DFT results

r²SCAN gives Ca4Mn5CuNi2As8 [Fmm2] a mean Mn–neighbor distance (4 nearest neighbors) of 2.494 Å.

GGA-PBEsol gives CaMnFeC₂ [Fdd2, No. 43] a mean Mn–neighbor distance (4 nearest neighbors) of 1.919 Å.